Simulation summary

sapphire (Al2O3), Pd on the Al site (PdAl), charge 0, spin 1/2, about C1 symmetry, nucleus: O with 3 Al at 1.80 to 1.92 Å and 1 Pd at 2.10 Å, 2.1 Å from the atom with the most spin | DFT-HSE06 | net p spin on the atom (in its PAW sphere) 0.116 electrons